Simulation summary

tetragonal ZrAl (P4/mmm)
functional: PET-MAD-S 1.6 (machine-learned potential)
shear modulus (Hill average): 54.18 GPa
Young's modulus (Hill average): 138.6 GPa
elastic constant C11: 170.0 GPa
elastic constant C12: 80.88 GPa
elastic constant C13: 66.33 GPa
elastic constant C33: 173.1 GPa

Al4PAs2Sb (Aem2)
functional: GFN1-xTB (tight binding)
shear modulus (Hill average): 26.88 GPa
Young's modulus (Hill average): 71.51 GPa
highest zone-centre vibration of the computed cell: 407.4 cm⁻¹
energy relative to the Pmm2 order: -0.388 meV/atom

trigonal ZrCrN2 (P-3m1)
functional: MACE-MPA-0 (machine-learned potential)
remark: not the ground state
shear modulus (Hill average): 98.23 GPa
Young's modulus (Hill average): 251.1 GPa
elastic constant C11: 291.6 GPa
elastic constant C12: 61.22 GPa
elastic constant C13: 155.2 GPa
elastic constant C33: 495.7 GPa

tetragonal NaSr2SiI (P4mm)
functional: vdW-DF-C09
shear modulus (Hill average): 7.93 GPa
Young's modulus (Hill average): 20.98 GPa
elastic constant C11: 46.01 GPa
elastic constant C12: 18.03 GPa
elastic constant C13: 4.97 GPa
elastic constant C33: 34.92 GPa

trigonal GaAl2As3 (P3m1)
functional: PBE+D4
shear modulus (Hill average): 41.79 GPa
Young's modulus (Hill average): 105.0 GPa

tetragonal NbTiCoSi2 (I-4m2)
functional: PET-OMat-S (machine-learned potential)
shear modulus (Hill average): 68.43 GPa
Young's modulus (Hill average): 181.0 GPa
elastic constant C11: 268.3 GPa
elastic constant C12: 117.2 GPa
elastic constant C13: 107.2 GPa
elastic constant C33: 333.5 GPa

tetragonal barium aluminum tantalate (P4/mmm)
functional: PBE
shear modulus (Hill average): 103.8 GPa
Young's modulus (Hill average): 254.2 GPa
elastic constant C11: 305.3 GPa
elastic constant C12: 100.4 GPa
elastic constant C13: 99.55 GPa

monoclinic AuBiSe4 (P2/m)
functional: SevenNet-l3i5 (machine-learned potential)
shear modulus (Hill average): 9.42 GPa
Young's modulus (Hill average): 23.66 GPa